Simulation summary

Calculations on Ca2BiPO6 [Cmc21] with OFR2 yield an electron effective mass m* of 0.91 m0.